formula & symmetry & system & functional & remark & result \\
\hline
NiTeO$_{4}$ & P2$_{1}$/c & fluorine atom occupying an oxygen lattice site (next to 2 Ni and 1 Te), 1 out of 24 & r2SCAN & - & unit-cell edge length a 5.557 Å; cell parameter along the b axis 4.674 Å; lattice parameter c 5.595 Å; average bond length at the dopant site (3 nearest neighbors) 2.103 Å; relative change in volume per atom 1.490 % \\
HfZrCN & I$\bar{4}$m2 & neutral missing nitrogen atom, supercell size: 32 atoms & PBEsol & - & density of states N(E) averaged over approximately E$_{F}$ ± 0.4 eV 0.252 states/eV per atom \\
Ba2PN3 & P-1 & Pb substituting for Ba (11-fold site), 1 in 12 & TASK & - & calculated largest spacing between adjacent energy levels near the Fermi level 3.091 eV; calculated energy of the lowest unoccupied state relative to the highest occupied state 3.091 eV \\
ZrV2Te6 & C2/m & sheet, 2 layers & optB88-vdW & doubtful: the cells may differ in a second way, such as a distortion that only some of them made, so their differences needn't come from the stated change & net magnetic moment μ 0.30 μB/atom \\
Cu2FeSiS4 & Pmn21 & Ge substituting for Si, 1 in 4 & r²SCAN+rVV10 & - & substitution energy 0.91 eV \\
SrNiF$_{4}$ & - & (010)-oriented film, around 7 Å in thickness, indices relative to the ordered structure's axes, outermost F exchanged for Br & PBEsol & - & E$_{vac}$ − E$_{VBM}$ 6.47 eV \\
LaZnAsN & R3m & (11-20) surface, 4.0 Å film & PBEsol & - & surface energy 0.81 J m-2 \\
MgRuGa & I4mm & (110)-oriented surface, slab thickness = 13.5 Å & PET-MAD-S 1.6 (machine-learned potential) & - & surface energy 1.61 J m-2 \\
Au$_{3}$In$_{4}$ & C2/m & neutral gold self-interstitial, supercell size: 28 atoms & HSE06 & - & density of states N(E) averaged over approximately E$_{F}$ ± 0.4 eV 0.295 states/eV per atom \\
Co2Al5 & P63/mmc & Zn substituting for Co (6-fold site), 1 in 8 & vdW-DF-C09 & doubtful: it includes the strain energy of another functional's geometry & substitution energy 2.63 eV \\
Ca$_{2}$TiO$_{4}$ & Fddd & neutral calcium self-interstitial, supercell size: 28 atoms, reference: pure elements & rSCAN & doubtful: it includes the strain energy of another functional's geometry & E$_{f}$ 3.05 eV \\
ScGaAl$_{2}$N$_{4}$ & Cmmm & silicon atom occupying a gallium lattice site, 1 out of 4 & RS-DDH & doubtful & net spin magnetic moment per cell 0.250 Bohr magnetons; maximum spin magnetic moment on a single atom 0.093 Bohr magnetons \\
HfRhAs & - & (10$\bar{1}$0)-oriented film, around 11 Å in thickness, indices relative to the ordered structure's axes, outermost Hf exchanged for Cr & PBEsol & - & net magnetic moment μ 0.35 μB/atom \\
Sc$_{3}$Ru$_{2}$Al & P4/mmm & (101)-oriented surface, slab thickness = 9.2 Å & HISS & - & density of states N(E) averaged over approximately E$_{F}$ ± 0.2 eV 0.494 states/eV per atom \\
monoclinic V$_{6}$C$_{5}$ & C2/m & neutral missing carbon atom (site 1 of 3), supercell size: 33 atoms & TM & - & density of states N(E) averaged over approximately E$_{F}$ ± 0.4 eV 0.502 states/eV per atom \\
MgNiP & P4/nmm & (100)-oriented surface, slab thickness = 11.3 Å & PBEsol & - & surface energy 1.22 J m-2 \\